Computed values

| formula | space group | theory | result |
|---|---|---|---|
| tricopper silicide | Pm-3m | optB88-vdW | lowest optical phonon at the zone centre (negative if imaginary) 123.8 cm⁻¹ |
| Ti6AlSn | P4/mmm | DFT (LDA) | calculated band gap 0.00 eV |